First-principles data

* Tl₃Ga₃S₃Te₂Se [P31m, No. 157]: rev-vdW-DF2 (remark: doubtful: it includes the strain energy of another functional's geometry) heat of formation -0.2 eV atom⁻¹